We ran r²SCAN+rVV10//rev-vdW-DF2 on CO adsorbates on θ-CuAl2(101) with Al/Cu termination (lateral cell area: 1.41 nm²) (remark: not checked against measurements) and found that its average chemisorption or physisorption energy per adsorbate at 0.7 per nm², negative if bound is -0.74 eV and its average chemisorption or physisorption energy per adsorbate at 4.3 per nm², negative if bound is -1.01 eV. We ran hybrid DFT (HSE06) on P on Si's site near the interface of nitrided SiO2 on the polar faces of 4H-SiC (0.7 Å into 4H-SiC from interface 1, Si face (0001) of 4H-SiC against nitrided SiO2) (remark: one site in one model; shallow levels aren't counted) and found that its lowest-energy charge state throughout the 4H-SiC gap is 1 e. We ran hybrid DFT (HSE06) on Nb on Zr's site next to interstitial F in monoclinic ZrO2 (space group P21/c) (charge +1, spin 1/2, about C1 symmetry, nucleus: Zr with 7 O at 2.05 to 2.28 Å, 3.03 Å from the atom with the most spin) (remark: a lower, rearranged state exists; the isotropic part is numerically unsure by about 3 MHz; the isotropic part lacks core polarization) and found that its a_iso(⁹¹Zr) is 4.53 MHz. When the aqueous reaction [BF3(OSiH3)]⁻ + H2O → [BF3(OH)]⁻ + SiH3(OH) (1 molar in pure water, molecules treated as undissociated, explicit solvent omitted) is calculated with r²SCAN-D4/SMD//B3LYP-D4 (remark: checked against only a few measurements), the ΔG at 25 °C is 3.6 kJ mol⁻¹. We ran r²SCAN on HSE06 geometries on substitutional Al on the Si site adjacent to substitutional Al on the Si site in sinoite (disilicon dinitride oxide) (charge -1, spin 1/2, about C1 symmetry, nucleus: O with 1 Si at 1.59 Å and 1 Al at 1.70 Å, 2.81 Å from the atom with the most spin) (remark: in a test radical the isotropic part was over 25% off the all-electron value) and found that its ¹⁷O Fermi contact term is -11.3 MHz and its anisotropic part b of the ¹⁷O hyperfine interaction (A∥ = a_iso + 2b) is -3.22 MHz. We ran HSE06-D3(BJ)//r²SCAN+rVV10 with a ωB97M-V cluster correction on the reaction SiH3Cl(g) → SiH2Cl* + H* (dissociative adsorption) at the two atoms of the upper terrace's last dimer (bare Si and bare Si) on otherwise H-covered Si(001)-(2×1) with SB steps (rebonded) (lateral cell area of 4.73 nm²) (remark: not checked against measurements) and found that its adsorption energy prior to reaction, negative for binding is -0.38 eV and its product energy referenced to the separated reactants is -2.38 eV. We ran LAK on r²SCAN geometries on a metal with a share of the trapped electrons at an O vacancy holding one H (charge -1; with two electrons trapped on metals) in amorphous oxide with a metal composition of In:Ga:Zn = 1:4:1 (remark: such values missed their lab check; a learned potential made the glass; some sites may ionize in a larger cell; some sites include a lasting rearrangement of the glass; most sites are probably less stable than at charge +1) and found that its largest absolute ⁷¹Ga NQCC (C_Q) across 31 sites where that atom is Ga is 45.8 MHz, its 1σ width of the distribution of ⁷¹Ga quadrupolar coupling magnitudes C_Q over 31 sites where that atom is gallium is 9.4 MHz, its average absolute C_Q of ⁷¹Ga, 23 sites with 3 O neighbours is 25.2 MHz and its average absolute C_Q of ⁷¹Ga, 4 sites with 4 O neighbours is 20.9 MHz. When the dissociative step O2* → 2 O* on the Rh(211) slab precovered to 1.7 hfac nm⁻² (1.78 nm² cell, hfac: hexafluoroacetylacetonate) is calculated with r²SCAN+rVV10//rev-vdW-DF2 (remark: the same calculation in rev-vdW-DF2 missed its lab check on clean surfaces' barriers; the layer has a lower arrangement that the search missed; the search may have missed a lower arrangement of the layer; any barrier to entering the layer is left out; the slab's lower magnetic state isn't used), the transition-state energy relative to the gas-phase reactant is -1.61 eV. When the gas-phase ion-pair formation e⁻ + Sn(tBu)(NMe2)3 → Sn(tBu)(NMe2)2⁻ + NMe2⁺ (rearranged) + e⁻ is calculated with B2GP-PLYP-D3(BJ)//ωB97X-D3(BJ) (remark: not checked against measurements), the thermodynamic threshold energy at 0 K is 6.24 eV. We ran PBE0-D3(BJ) on r²SCAN+rVV10 geometries on the reaction Nb-O + H2S → Nb-SH + H-O of one molecule with one Nb-O bond in a-Nb2O5 (one bond chosen for a low-lying TS, d(Nb–O) = 3.39 Å, ∠Nb–O–Nb = 113° and 134° from this bond, 5 O on the attacked Nb, 2 Nb on the leaving O) (remark: barely checked against measurements; a learned potential made the glass; other bonds change too; probably about 0.2 eV too low, to judge by coupled cluster on molecules; the search is unsure in glasses with a metal; the attacked bond doesn't fully break; a higher saddle may lie on the way) and found that its barrier to reaction from the molecule's energetically most favourable state beside the bond is 0.19 eV. We ran rev-vdW-DF2 on the reaction Ru(PhEt)(chd)* → Ru(PhEt)* + chd* on Ru(10-15) precovered with 5.9 CO per nm² (1.69 nm² cell, PhEt: ethylbenzene, chd: 1,3-cyclohexadiene) (remark: this method missed its lab check on clean surfaces' barriers; the barrier may be far too high, as the path may not begin at the reactant's lowest pose; the barrier may be far too high, as the top wasn't joined to the reactant; no saddle, as the path falls straight to the products) and found that its E_max(proposed path) − E(gas-phase reactant) is -3.86 eV. When Ti(CH3)2Cp adsorbed on Si/Ti-terminated Ti5Si3(0001) is calculated with rev-vdW-DF2 (remark: this method missed its lab check; the program warned about an electronic state), the formation energy referenced to solid Ti and gas-phase CH4 and H2 is 3.43 eV. When the reaction H2* → 2 H* on Al/Co-terminated CoAl(110) precovered with 7.7 CH3 per nm² (0.91 nm² cell) is calculated with harmonic transition-state theory on RPBE//rev-vdW-DF2, the log₁₀(k_−1/s⁻¹), reverse step, per site with θ = 1 for each reacting adsorbate, T = 300 °C is -4.3 and the log10(reaction probability per collision from the gas) at 300 °C, site blocking by the layer ignored is -14.7. We ran TASK on interstitial H near the Ge(110)/GeO2 interface (host a-GeO2, depth from interface 2: 5.6 Å, bonded neighbors: 1 O at q = +1, 1 O at q = -1) (remark: one site in one model; its rebonding leaves an atom further out short of a bond; the H stays a proton, with its electrons on the stack's own atoms; the same calculation in HSE06 missed its lab check) and found that its E_t − E_v (+1/-1), Ge is 0.50 eV. When the gas-phase dissociation BH(tBu)2⁻ → BH(tBu) + tBu⁻ is calculated with ωB97M-V//ωB97X-D3(BJ) (remark: not checked against measurements; more diffuse functions might bind the anion more; the ion is at best metastable), the E_diss at 0 K is 3.83 eV. When the etch reaction SnF4(s) + 4 CH3SH(g) → Sn(SCH3)4(g) + 4 HF(g) of bulk SnF4 (space group I4/mmm) is calculated with HSE06-D3(BJ)//r²SCAN+rVV10 (remark: only r2SCAN+rVV10 has a lab check's verdict), the overall reaction energy, normalised to the number of atoms removed is 0.65 eV. When substitutional Si on the B site in c-boron nitride (net magnetization 0 μB (q = +1), 1 μB (q = 0)) is calculated with hybrid DFT (HSE06) (remark: one charge is never the lowest (negative U); depends on the cell's size), the mass-weighted lattice relaxation ΔQ between the +1 and 0 charge states is 0.32 amu^½ Å and the peak atomic displacement for the +1/0 charge-state pair is 0.04 angstrom. We ran r²SCAN ΔSCF on r²SCAN+rVV10 geometries on a surface O atom (bonded to H, and to Zn of the adsorbate; 0.7 Å below the adsorbate-free surface's top heavy atom) beside reacted ZnEt2 (split into C2H6OZn (with OH from the slab, on O) and C2H5 (on Ge)) on Ge(100)-(2×1) with one OH and one H coadsorbed on each dimer in a non-alternating arrangement along the row (adsorption density 0.78 nm⁻²) (remark: its lab check passed, but had no case like this; other products may be lower) and found that its E_B(O 1s) (adsorbate-free surface E_vac = 0, calibrated to one experimental line) is 535.20 eV. When SnO2 (tetragonal, P42/mnm) with 3.12% Se occupancy of the O site (1.7×10²¹ cm⁻³) (neutral dopants in periodic images, cell of undoped host at r2SCAN, C_s, no SOC) is calculated with HSE06 on r²SCAN geometries (remark: not checked against measurements; another form is close in energy, and other methods may prefer it), the calculated average second-lowest impurity-band energy in the gap above the valence-band edge is 1.07 eV, the calculated bottom of impurity band 2 in the band gap, counted from lowest, above the valence-band edge is 1.03 eV, the calculated second-lowest in-gap impurity-band top, E − E_VBM is 1.10 eV, the band filling of the second-lowest impurity band inside the gap is 100 %, the second-lowest in-gap impurity-band weight on Se is 49 % and the share on Se's neighbours of the second-lowest impurity band in the gap is 6 %. We ran HISS on defect complex of an oxygen vacancy and an added hydrogen atom near the a-HfO2/a-SiO2 heterointerface (5.5 Å deep in a-SiO2, measured from interface 1) (remark: one site in one model; a metastable level in HSE06; the same calculation in HSE06 missed its lab check) and found that its (+1/0) charge transition level above the VBM of amorphous HfO2 is 5.04 eV. We ran HSE06 on r²SCAN+rVV10 geometries on Zr-doped layered hexagonal Al0.75Sc0.25N with charge-compensating cation vacancies (Zr on 6.25%, vacancies on 2.08% of cation sites), layers held flat (epitaxially strained to the (0001) plane of the wurtzite phase at +1% biaxial strain, single Al32Sc12Zr3N48 SQS) (remark: not checked against measurements) and found that its energy relative to the wz film is 146.2 meV per formula unit. When substitutional O on the N site adjacent to substitutional O on the N site in w-aluminum nitride (charge +1, spin 1/2, about Cs symmetry, nucleus: N with 4 Al at 1.88 to 1.89 Å, 1.88 Å from the atom with the most spin) is calculated with PBEsol on HSE06 geometries (remark: this charge is never the stable one), the a_iso(¹⁴N) is 28.1 MHz, the ¹⁴N anisotropic hyperfine constant b (A∥ = a + 2b) is 1.68 MHz, the C_Q(¹⁴N) is -0.40 MHz and the atomic spin population (Voronoi partitioning) is 0.047 electrons. We ran hybrid DFT (HSE06) on interstitial Cu in α-Ga2O3 (space group R-3c) (charge +1) (remark: rough, as an atom is too loosely held to be harmonic) and found that its on-site force constant of Cu along the softest direction is 4.5 eV/Å², its intermediate principal on-site spring constant k_mid of copper is 4.5 eV/Å² and its maximum principal value of the onsite force-constant tensor Φ_ii of the copper atom is 14.4 eV/Å². When substitutional S on the N site adjacent to substitutional Li on the Ga site in wurtzite gallium(III) nitride (space group P63mc, no. 186) (net magnetization 2 μB (q = +1), 1 μB (q = 0)) is calculated with HISS (remark: such values missed their lab check), the spectral width of the emission at T = 0 K (e⁻ capture, initial q = +1) is 0.47 eV. When hydrogen interstitial near the interface between orthorhombic Hf0.5Zr0.5O2(100) and amorphous Al2O3 (amorphous Al2O3 layer, 0.1 Å away from interface 1, bonded to 1 oxygen when the charge is +1 and to 2 aluminum when it is -1) is calculated with TASK (remark: one site in one model; its depth differs with its charge; the same calculation in HSE06 missed its lab check), the (+1/-1) charge transition level above the VBM of orthorhombic Hf0.5Zr0.5O2 is 3.42 eV. We ran r²SCAN + transition-state theory with a kT/h prefactor on a Si dangling bond (backed by two Si and one O) near the interface of Al2O3 on Si(001) (0.6 Å into the Si from interface 1, the upper (001) face of Si against Al2O3, total charge 0, reaction: Si-H → bare Si + H on a nearby anion) (remark: one path at one site in one model; the same calculation in HSE06 missed its lab check) and found that its lg(k_f/s⁻¹), ZPE-corrected, at 125 °C is -10.5 and its lg(k_f/s⁻¹), ZPE-corrected, at 400 °C is -0.7. When an m-ZrO2 (-111) slab in vacuum (P21/c, 6 cation layers) (2 H2O per side, doping 2 Y_Zr and 1 V_O per 44 Å² cell, dopants in the top cation layer) is calculated with PBEsol on r²SCAN+rVV10 geometries (remark: the same calculation in r2SCAN+rVV10 missed its lab check), the dopant segregation energy E_seg referenced to the film's middle layers (negative when segregation is favoured) is -0.808 eV per Y. We ran hybrid DFT (HSE06) on a near-interface Ga vacancy, Al2SiO5 on (0001) GaN (interface 2: N-polar GaN(000-1) against Al2SiO5, site 1.5 Å into GaN with 4 N neighbours) (remark: one site in one model; the defect moves or rebonds away from this site; this method missed its lab check; includes rebonding) and found that its 1D configuration coordinate offset ΔQ, charge states +1/-1 is 15.3 amu^½ Å. When near-interface oxygen vacancy in a-La2O3/a-SiO2 (2.4 Å deep in a-La2O3, measured from interface 1) is calculated with DFT (r2SCAN) (remark: one site in one model; a lower structure may be missing; the same calculation in HSE06 missed its lab check), the (+2/+1) charge transition level above the VBM of amorphous La2O3 is 2.47 eV. When an O atom (bonded to 1 H at 0.97 Å, 1 Zn at 1.96 Å and 1 Hf at 2.18 Å; bonded to the added H; 0.7 Å into the amorphous InGaZn4O7 from the interface) at an O vacancy with added 2 H (charge +4; 2.0 Å into the amorphous InGaZn4O7 from the interface) in a stack of amorphous InGaZn4O7 with an amorphous HfO2 overlayer is calculated with HSE06 ΔSCF (remark: atoms' shifts narrowly missed their lab check; one small model of the interface; includes a wider rearrangement of the stack; the passivant doesn't stay bonded at the defect), the O 1s core-level shift with respect to the mean binding energy in the interior of a-InGaZn4O7 without the defect is 1.65 eV. When an F atom (bonded to Mo, and to Ti of the surface; one of 2 alike) of intact adsorbed MoF6 on clean anatase TiO2(101) surface (adsorption density 0.86 nm⁻²) is calculated with PBEsol ΔSCF on r²SCAN+rVV10 geometries (remark: its lab check passed, but had no case like this; at best metastable, as a reacted form is lower), the E_B(F 1s) (adsorbate-free surface E_vac = 0, calibrated to one experimental line) is 690.57 eV. We ran hybrid DFT (HSE06) on substitutional La on the Hf site adjacent to substitutional F on the O site in HZO (space group Pc, no. 7) (ordered alloy, lowest-energy configuration for each charge state) (remark: not checked against measurements) and found that its V_rel (q = -2, E_F = VBM) is 18.4 Å^3, its relaxation volume in charge state -2 with the Fermi level at the conduction band minimum is 14.9 Å^3, its formation energy shift per percent of tensile biaxial (001) strain, q = -2, at E_F = E_V is -256 meV/% and its dE^f/dε under [100] uniaxial tension, charge state -2, E_F = E_V is -40 meV/%.